Relaxed structures from a DFT study of these cases, among others:
- the reaction HCl(g) → HCl(surface, split or whole) on a rearranged form of amorphous SiO2 with OH, after adsorbing 0.7 HCl per nm²
- the removal of one surface atom as H2O(g) on a rearranged form of amorphous SiO2 with OH, after adsorbing 0.7 HCl per nm²
- the reaction HCl(g) → HCl(surface, split or whole) on a rearranged form of amorphous SiO2 with OH, after adsorbing 1.4 HCl per nm²
- the removal of one surface atom as H2O(g) on a rearranged form of amorphous SiO2 with OH, after adsorbing 1.4 HCl per nm²
- the reaction HCl(g) → HCl(surface, split or whole) on a rearranged form of amorphous SiO2 with OH, after adsorbing 2.8 HCl per nm²
- the removal of one surface atom as H2O(g) on a rearranged form of amorphous SiO2 with OH, after adsorbing 2.8 HCl per nm²
- the reaction HCl(g) → HCl(surface, split or whole) on a rearranged form of amorphous SiO2 with OH, after adsorbing 4.1 HCl per nm²
- the removal of one surface atom as H2O(g) on a rearranged form of amorphous SiO2 with OH, after adsorbing 4.1 HCl per nm²

They can include metastable forms and reference structures, such as a clean host or a free molecule. Learned potentials proposed many of the starting structures, and made any amorphous part.

The surface at one coverage (ClH13O60Si29), relaxed in r2SCAN+rVV10 with the first 34 atoms held:
103
Lattice="12.0481 0 0 -0.1842 12.0409 0 0 0 30" pbc="T T F"
H 6.495 8.504 2
H 1.397 2.37 2.221
H 5.891 4.253 2.189
H 11.44 11.547 2.236
O 0.269 11.591 2.618
O 0.771 2.226 2.933
O 8.161 3.645 3.092
H 10.633 4.226 3.212
Si 6.606 3.958 3.436
Si 6.571 8.685 3.449
Si 0.771 0.764 3.654
O 7.192 10.182 3.744
H 2.94 4.14 3.884
Si 9.444 3.98 4.027
O 5.941 2.668 4.147
O 7.549 7.546 4.092
O 5.076 8.57 4.086
O 2.237 0.405 4.21
O 6.488 5.182 4.481
O 9.145 0.083 4.704
O 11.695 0.874 4.784
O 9.067 5.368 4.81
O 3.884 10.753 4.875
O 9.703 2.679 4.951
Si 7.654 6.183 4.968
Si 7.948 10.878 5
Si 3.326 0.06 5.347
Si 10.2 1.178 5.301
Si 4.285 9.267 5.312
O 8.806 9.659 5.647
O 2.968 8.441 5.835
O 6.863 11.426 6.101
O 5.329 9.28 6.562
O 2.308 11.819 6.685
Si 2.846 4.255 5.334
O 4.434 1.176 5.631
Si 5.251 2.551 5.593
O 2.701 5.835 5.581
O 1.648 3.41 6.049
O 4.248 3.751 5.967
O 7.451 6.455 6.529
O 6.472 2.631 6.608
Si 2.984 7.021 6.616
O 10.248 1.135 6.935
Si 9.233 9.62 7.238
O 4.462 6.906 7.291
O 11.494 3.358 7.522
O 10.708 10.207 7.537
Si 1.06 3.202 7.555
O 8.824 3.275 7.651
O 1.841 6.965 7.74
O 9.181 8.08 7.718
Si 7.012 11.564 7.715
Si 5.21 8.249 7.841
Si 7.397 2.546 7.888
Si 10.209 2.458 7.892
Si 7.931 7.077 7.925
O 1.441 1.735 8.128
O 8.132 10.464 8.105
Si 2.078 0.23 8.179
O 7.727 0.985 8.169
O 1.62 4.403 8.492
O 6.648 7.901 8.477
O 5.604 11.395 8.49
O 0.839 11.166 8.724
Si 1.418 5.95 8.927
O 8.372 5.942 8.963
O 4.294 8.865 9.009
Si 11.457 10.424 8.983
O 3.403 0.308 9.114
O 6.611 3.17 9.151
O 11.928 6.323 9.274
O 10.222 2.056 9.475
H 10.562 0.191 9.731
O 11.546 8.955 9.669
Si 4.663 11.926 9.712
O 10.572 11.322 9.996
O 2.329 6.253 10.233
Si 11.437 7.479 10.32
O 5.566 1.125 10.48
Si 8.888 5.81 10.493
Si 6.516 2.426 10.596
Si 4.179 9.144 10.598
O 9.502 4.33 10.7
Si 9.548 2.717 10.831
O 9.954 7.008 10.786
O 4.467 10.729 10.785
O 8.052 2.097 11.022
O 2.686 8.762 11.095
H 7.051 6.704 11.419
O 5.251 8.227 11.426
O 7.601 5.912 11.496
Si 2.045 7.309 11.452
O 0.43 7.461 11.576
O 5.85 3.456 11.668
H 6.341 4.291 11.772
O 10.482 2.368 12.091
H 4.859 7.82 12.21
H 10.706 1.453 12.273
H 4.226 3.531 12.253
Cl 2.997 3.579 12.725
O 2.796 6.808 12.79
H 2.817 5.851 12.947

The surface at one coverage (ClH13O60Si29), relaxed in r2SCAN+rVV10 with the first 34 atoms held:
103
Lattice="12.0481 0 0 -0.1842 12.0409 0 0 0 30" pbc="T T F"
H 6.495 8.504 2
H 1.397 2.37 2.221
H 5.891 4.253 2.189
H 11.44 11.547 2.236
O 0.269 11.591 2.618
O 0.771 2.226 2.933
O 8.161 3.645 3.092
H 10.633 4.226 3.212
Si 6.606 3.958 3.436
Si 6.571 8.685 3.449
Si 0.771 0.764 3.654
O 7.192 10.182 3.744
H 2.94 4.14 3.884
Si 9.444 3.98 4.027
O 5.941 2.668 4.147
O 7.549 7.546 4.092
O 5.076 8.57 4.086
O 2.237 0.405 4.21
O 6.488 5.182 4.481
O 9.145 0.083 4.704
O 11.695 0.874 4.784
O 9.067 5.368 4.81
O 3.884 10.753 4.875
O 9.703 2.679 4.951
Si 7.654 6.183 4.968
Si 7.948 10.878 5
Si 3.326 0.06 5.347
Si 10.2 1.178 5.301
Si 4.285 9.267 5.312
O 8.806 9.659 5.647
O 2.968 8.441 5.835
O 6.863 11.426 6.101
O 5.329 9.28 6.562
O 2.308 11.819 6.685
Si 2.865 4.252 5.337
O 4.444 1.171 5.639
Si 5.283 2.54 5.614
O 2.714 5.831 5.592
O 1.645 3.43 6.044
O 4.261 3.737 5.979
O 7.463 6.435 6.54
O 6.505 2.618 6.641
Si 2.983 7.024 6.622
O 10.238 1.098 6.921
Si 9.219 9.615 7.234
O 4.461 6.905 7.297
Si 1.043 3.218 7.541
O 11.478 3.34 7.516
O 10.697 10.204 7.517
O 9.185 8.074 7.708
Si 6.995 11.55 7.724
O 8.85 3.215 7.791
O 1.838 6.974 7.752
Si 5.207 8.253 7.84
Si 10.239 2.381 7.926
Si 7.931 7.078 7.935
Si 7.395 2.522 7.969
O 1.461 1.766 8.115
O 8.119 10.447 8.107
Si 2.068 0.257 8.162
O 7.709 0.954 8.217
O 1.596 4.415 8.495
O 6.647 7.916 8.468
O 5.575 11.369 8.477
O 0.805 11.228 8.71
Si 1.397 5.962 8.933
Si 11.46 10.444 8.938
O 8.36 6.003 9.042
O 4.28 8.85 9.011
O 3.371 0.292 9.106
O 6.575 3.183 9.182
O 11.912 6.34 9.299
O 10.413 1.899 9.454
O 11.665 8.993 9.618
Si 4.631 11.914 9.695
O 10.528 11.328 9.906
O 2.316 6.227 10.252
Si 11.453 7.55 10.308
O 5.473 1.137 10.435
H 4.25 4.097 10.44
Si 10.311 0.702 10.556
Si 5.978 2.663 10.606
Si 8.754 6.131 10.621
Si 4.192 9.144 10.598
H 9.89 4.181 10.689
O 9.942 7.245 10.756
O 4.441 10.728 10.78
O 4.801 3.658 11.092
O 2.725 8.726 11.135
O 8.851 0.523 11.177
O 9.203 4.658 11.165
H 6.873 7.209 11.299
O 5.308 8.258 11.399
H 8.305 1.272 11.485
O 7.497 6.506 11.541
Si 2.041 7.295 11.469
O 0.433 7.486 11.576
O 7.168 2.627 11.716
H 7.731 3.42 11.756
Cl 11.7 1.208 11.968
H 5.001 7.864 12.223
O 2.754 6.784 12.826
H 2.648 5.875 13.111

The surface at one coverage (Cl2H14O60Si29), relaxed in r2SCAN+rVV10 with the first 34 atoms held:
105
Lattice="12.0481 0 0 -0.1842 12.0409 0 0 0 30" pbc="T T F"
H 6.495 8.504 2
H 1.397 2.37 2.221
H 5.891 4.253 2.189
H 11.44 11.547 2.236
O 0.269 11.591 2.618
O 0.771 2.226 2.933
O 8.161 3.645 3.092
H 10.633 4.226 3.212
Si 6.606 3.958 3.436
Si 6.571 8.685 3.449
Si 0.771 0.764 3.654
O 7.192 10.182 3.744
H 2.94 4.14 3.884
Si 9.444 3.98 4.027
O 5.941 2.668 4.147
O 7.549 7.546 4.092
O 5.076 8.57 4.086
O 2.237 0.405 4.21
O 6.488 5.182 4.481
O 9.145 0.083 4.704
O 11.695 0.874 4.784
O 9.067 5.368 4.81
O 3.884 10.753 4.875
O 9.703 2.679 4.951
Si 7.654 6.183 4.968
Si 7.948 10.878 5
Si 3.326 0.06 5.347
Si 10.2 1.178 5.301
Si 4.285 9.267 5.312
O 8.806 9.659 5.647
O 2.968 8.441 5.835
O 6.863 11.426 6.101
O 5.329 9.28 6.562
O 2.308 11.819 6.685
Si 2.862 4.251 5.335
O 4.446 1.169 5.637
Si 5.279 2.541 5.614
O 2.713 5.83 5.59
O 1.642 3.422 6.035
O 4.259 3.736 5.975
O 7.482 6.439 6.542
O 6.5 2.609 6.643
Si 2.989 7.02 6.621
O 10.23 1.097 6.921
Si 9.24 9.62 7.223
O 4.473 6.905 7.283
Si 1.036 3.214 7.532
O 11.468 3.342 7.506
O 10.715 10.217 7.498
O 9.195 8.09 7.717
Si 6.986 11.557 7.719
O 8.842 3.216 7.782
O 1.852 6.965 7.756
Si 5.202 8.254 7.846
Si 10.231 2.386 7.919
Si 7.94 7.089 7.938
Si 7.387 2.527 7.973
O 1.422 1.752 8.101
O 8.134 10.46 8.106
Si 2.078 0.267 8.16
O 7.702 0.955 8.229
O 1.592 4.404 8.48
O 6.659 7.941 8.452
O 5.583 11.347 8.491
O 0.841 11.212 8.718
Si 1.428 5.944 8.937
Si 11.489 10.436 8.919
O 4.272 8.821 9.03
O 3.397 0.355 9.078
O 8.379 6.032 9.055
O 6.576 3.183 9.191
O 11.946 6.326 9.324
O 10.39 1.907 9.453
O 11.656 8.983 9.593
Si 4.626 11.919 9.696
O 10.546 11.329 9.875
H 7.985 10.02 9.989
O 2.361 6.203 10.239
Si 11.497 7.548 10.317
O 5.527 1.106 10.447
Si 10.427 0.713 10.553
Si 6.058 2.62 10.632
Si 8.802 6.107 10.63
Si 4.341 9.129 10.632
H 10.046 4.22 10.651
O 9.994 7.217 10.792
O 4.362 10.744 10.765
O 7.772 9.958 10.93
O 9.288 4.613 11.094
O 4.833 3.504 11.182
O 9.026 0.519 11.319
O 3 8.533 11.312
O 5.655 8.497 11.328
H 6.446 9.104 11.267
H 8.071 10.806 11.299
H 6.891 7.085 11.447
H 8.426 1.278 11.515
Si 2.11 7.204 11.501
O 0.524 7.556 11.546
O 7.359 2.58 11.628
H 7.957 3.352 11.577
H 4.987 4.374 11.556
O 7.538 6.371 11.578
Cl 11.934 1.205 11.825
Cl 2.655 6.264 13.2

The surface at one coverage (Cl4H16O60Si29), relaxed in r2SCAN+rVV10 with the first 34 atoms held:
109
Lattice="12.0481 0 0 -0.1842 12.0409 0 0 0 30" pbc="T T F"
H 6.495 8.504 2
H 1.397 2.37 2.221
H 5.891 4.253 2.189
H 11.44 11.547 2.236
O 0.269 11.591 2.618
O 0.771 2.226 2.933
O 8.161 3.645 3.092
H 10.633 4.226 3.212
Si 6.606 3.958 3.436
Si 6.571 8.685 3.449
Si 0.771 0.764 3.654
O 7.192 10.182 3.744
H 2.94 4.14 3.884
Si 9.444 3.98 4.027
O 5.941 2.668 4.147
O 7.549 7.546 4.092
O 5.076 8.57 4.086
O 2.237 0.405 4.21
O 6.488 5.182 4.481
O 9.145 0.083 4.704
O 11.695 0.874 4.784
O 9.067 5.368 4.81
O 3.884 10.753 4.875
O 9.703 2.679 4.951
Si 7.654 6.183 4.968
Si 7.948 10.878 5
Si 3.326 0.06 5.347
Si 10.2 1.178 5.301
Si 4.285 9.267 5.312
O 8.806 9.659 5.647
O 2.968 8.441 5.835
O 6.863 11.426 6.101
O 5.329 9.28 6.562
O 2.308 11.819 6.685
Si 2.858 4.253 5.323
O 4.432 1.18 5.627
Si 5.267 2.549 5.616
O 2.672 5.829 5.578
O 1.657 3.395 6.004
O 4.262 3.762 5.96
O 7.442 6.458 6.53
Si 2.992 7.013 6.6
O 6.417 2.603 6.725
O 10.259 1.141 6.935
O 4.492 6.876 7.226
Si 9.201 9.613 7.241
O 11.479 3.414 7.424
Si 1.04 3.224 7.498
O 10.659 10.23 7.531
O 8.809 3.234 7.664
O 9.174 8.07 7.713
Si 6.976 11.534 7.72
O 1.897 6.983 7.771
Si 5.211 8.215 7.809
Si 10.234 2.484 7.866
Si 7.933 7.063 7.93
Si 7.403 2.494 7.98
Si 2.015 0.255 8.147
O 1.396 1.759 8.082
O 8.066 10.405 8.111
O 7.722 0.925 8.216
O 1.622 4.415 8.432
O 5.536 11.357 8.44
O 6.632 7.876 8.494
O 0.76 11.226 8.696
Si 1.435 5.941 8.917
O 8.383 5.948 8.974
O 4.253 8.772 8.985
Si 11.408 10.456 8.972
O 3.319 0.292 9.1
O 6.755 3.117 9.313
O -0.093 6.342 9.259
O 10.369 2.129 9.449
O 11.614 8.981 9.611
Si 4.578 11.888 9.65
H 10.486 0.16 9.873
O 10.494 11.267 10.018
O 2.334 6.193 10.25
Si 11.477 7.525 10.28
O 5.461 1.089 10.386
Si 8.953 5.871 10.49
Si 5.906 2.621 10.603
O 9.679 4.44 10.641
Si 4.261 9.098 10.564
O 9.99 7.108 10.739
O 4.398 10.692 10.73
Cl 4.277 3.814 10.753
H 6.232 7.937 10.83
Si 10.327 2.98 10.86
O 5.497 8.325 11.325
O 2.915 8.576 11.285
Cl 0.22 3.215 11.433
O 7.671 6.09 11.445
Si 2.06 7.212 11.486
O 0.473 7.509 11.541
O 6.836 2.703 11.919
O 9.555 2.121 11.964
H 8.589 2.24 12.04
H 7.519 5.641 12.294
H 6.627 3.359 12.624
H 5.319 7.697 12.754
O 2.621 6.594 12.888
H 2.462 5.673 13.164
H 4.04 7.009 13.431
O 4.996 7.286 13.621
H 5.538 6.42 13.794
Cl 6.412 4.821 14.043
H 4.441 4.159 14.19
Cl 3.155 3.848 14.286

The surface at one coverage (Cl6H18O60Si29), relaxed in r2SCAN+rVV10 with the first 34 atoms held:
113
Lattice="12.0481 0 0 -0.1842 12.0409 0 0 0 30" pbc="T T F"
H 6.495 8.504 2
H 1.397 2.37 2.221
H 5.891 4.253 2.189
H 11.44 11.547 2.236
O 0.269 11.591 2.618
O 0.771 2.226 2.933
O 8.161 3.645 3.092
H 10.633 4.226 3.212
Si 6.606 3.958 3.436
Si 6.571 8.685 3.449
Si 0.771 0.764 3.654
O 7.192 10.182 3.744
H 2.94 4.14 3.884
Si 9.444 3.98 4.027
O 5.941 2.668 4.147
O 7.549 7.546 4.092
O 5.076 8.57 4.086
O 2.237 0.405 4.21
O 6.488 5.182 4.481
O 9.145 0.083 4.704
O 11.695 0.874 4.784
O 9.067 5.368 4.81
O 3.884 10.753 4.875
O 9.703 2.679 4.951
Si 7.654 6.183 4.968
Si 7.948 10.878 5
Si 3.326 0.06 5.347
Si 10.2 1.178 5.301
Si 4.285 9.267 5.312
O 8.806 9.659 5.647
O 2.968 8.441 5.835
O 6.863 11.426 6.101
O 5.329 9.28 6.562
O 2.308 11.819 6.685
Si 2.854 4.261 5.332
O 4.443 1.172 5.639
Si 5.279 2.545 5.618
O 2.7 5.843 5.573
O 1.621 3.464 6.04
O 4.25 3.739 5.974
O 7.462 6.432 6.545
Si 3.007 7.016 6.613
O 6.484 2.613 6.673
O 10.243 1.094 6.913
O 4.514 6.889 7.22
Si 9.19 9.604 7.243
Si 1.05 3.248 7.55
O 11.481 3.341 7.548
O 10.65 10.219 7.547
O 9.161 8.064 7.717
Si 6.972 11.534 7.719
O 8.856 3.181 7.794
O 1.952 6.941 7.825
Si 5.196 8.236 7.829
Si 10.252 2.367 7.93
Si 7.401 2.499 7.984
Si 7.909 7.069 7.951
Si 2.052 0.284 8.143
O 1.487 1.794 8.092
O 8.079 10.421 8.117
O 7.696 0.926 8.236
O 5.537 11.353 8.437
O 1.631 4.391 8.522
O 6.624 7.905 8.488
O 0.739 11.321 8.683
Si 11.479 10.428 8.928
O 4.21 8.799 8.982
O 3.328 0.246 9.118
Si 1.835 5.901 9.07
O 8.337 5.988 9.06
O 6.636 3.147 9.237
O 10.435 1.758 9.409
O 11.886 8.971 9.473
Si 4.601 11.887 9.66
O 0.539 6.405 9.884
O 3.16 5.928 9.997
O 10.553 11.199 10.023
H 3.608 5.091 10.193
O 5.431 1.116 10.385
Si 9.175 5.964 10.444
Si 11.744 7.67 10.411
O 9.85 4.501 10.513
O 10.209 7.206 10.506
Si 10.405 0.643 10.556
Si 5.965 2.621 10.615
Si 4.086 9.132 10.556
O 4.467 10.691 10.742
O 4.743 3.585 11.04
O 2.587 8.819 11.059
O 8.94 0.553 11.271
H 10.395 4.26 11.264
H 8.379 1.359 11.409
O 5.169 8.326 11.472
H 6.593 8.677 11.637
O 7.195 2.566 11.698
H 4.951 4.275 11.717
O 8.236 6.332 11.734
O 7.62 8.755 11.695
H 7.966 7.785 11.823
Cl 11.786 1.228 11.931
H 5.01 7.439 11.867
O 0.227 8.075 11.894
H 7.416 5.868 12.041
Si 1.647 8.668 12.372
H 7.901 9.377 12.418
H 8.588 11.696 12.527
H 6.976 2.605 12.65
Cl 5.606 5.718 12.947
Cl 1.385 10.481 13.221
Cl 8.446 10.906 13.619
Cl 2.499 7.409 13.699
H 6.055 4.163 14.147
Cl 6.419 3.004 14.689

The surface at one coverage (Cl8H20O60Si29), relaxed in r2SCAN+rVV10 with the first 34 atoms held:
117
Lattice="12.0481 0 0 -0.1842 12.0409 0 0 0 30" pbc="T T F"
H 6.495 8.504 2
H 1.397 2.37 2.221
H 5.891 4.253 2.189
H 11.44 11.547 2.236
O 0.269 11.591 2.618
O 0.771 2.226 2.933
O 8.161 3.645 3.092
H 10.633 4.226 3.212
Si 6.606 3.958 3.436
Si 6.571 8.685 3.449
Si 0.771 0.764 3.654
O 7.192 10.182 3.744
H 2.94 4.14 3.884
Si 9.444 3.98 4.027
O 5.941 2.668 4.147
O 7.549 7.546 4.092
O 5.076 8.57 4.086
O 2.237 0.405 4.21
O 6.488 5.182 4.481
O 9.145 0.083 4.704
O 11.695 0.874 4.784
O 9.067 5.368 4.81
O 3.884 10.753 4.875
O 9.703 2.679 4.951
Si 7.654 6.183 4.968
Si 7.948 10.878 5
Si 3.326 0.06 5.347
Si 10.2 1.178 5.301
Si 4.285 9.267 5.312
O 8.806 9.659 5.647
O 2.968 8.441 5.835
O 6.863 11.426 6.101
O 5.329 9.28 6.562
O 2.308 11.819 6.685
Si 2.852 4.264 5.315
O 4.44 1.175 5.63
Si 5.267 2.55 5.619
O 2.688 5.842 5.567
O 1.615 3.433 5.961
O 4.243 3.749 5.968
O 7.472 6.428 6.546
Si 3.004 7.016 6.601
O 6.423 2.623 6.727
O 10.24 1.121 6.927
O 4.51 6.883 7.216
Si 9.208 9.608 7.235
O 11.451 3.418 7.411
Si 1.015 3.248 7.459
O 10.682 10.194 7.507
O 8.811 3.21 7.738
O 9.169 8.072 7.721
Si 6.962 11.538 7.719
O 1.936 6.949 7.801
Si 5.203 8.227 7.825
Si 10.241 2.443 7.879
Si 7.93 7.063 7.95
O 1.376 1.783 8.017
Si 7.382 2.502 8.008
Si 2.007 0.3 8.125
O 8.08 10.42 8.11
O 7.675 0.93 8.243
O 1.644 4.388 8.409
O 5.513 11.341 8.416
O 6.634 7.885 8.483
O 0.733 11.309 8.699
Si 11.515 10.335 8.903
Si 1.844 5.872 9.01
O 8.39 5.985 9.05
O 4.231 8.78 8.992
O 3.316 0.374 9.062
O 6.686 3.162 9.313
O -0.011 8.856 9.329
O 10.455 2.043 9.435
Si 4.555 11.905 9.611
H 3.772 5.077 9.854
O 3.201 5.869 9.912
O 0.62 6.342 9.928
O 10.432 10.885 9.969
H 8.038 10.062 10.157
O 5.468 1.086 10.35
O 10.211 4.516 10.311
Si 9.332 5.869 10.363
Si 11.824 7.642 10.372
Si 5.751 2.653 10.534
O 4.381 3.531 10.486
O 10.287 7.17 10.473
Si 4.195 9.143 10.57
Si 10.639 3.013 10.721
O 4.308 10.744 10.697
O 7.48 10.043 10.947
H 10.654 11.09 10.886
O 2.816 8.622 11.227
Cl 0.548 2.995 11.261
H 3.931 3.654 11.339
H 6.299 9.007 11.267
O 5.449 8.48 11.374
O 8.335 5.827 11.644
H 7.972 10.534 11.623
H 2.933 5.678 11.668
H 6.915 5.968 11.776
H 5.663 7.078 11.788
O 0.308 8.143 11.825
O 9.73 2.416 11.921
O 5.898 6.093 11.979
Cl 1.19 10.984 12.087
Si 1.611 8.995 12.246
Cl 6.617 2.893 12.339
H 9.675 0.902 12.448
H 8.71 5.424 12.503
H 9.556 3.028 12.695
Cl 2.922 5.158 12.874
Cl 9.517 11.692 12.934
H 5.809 5.895 12.952
Cl 9.333 4.51 14.02
Cl 2.132 8.586 14.142
H 7.593 5.015 14.588
Cl 6.338 5.457 14.91
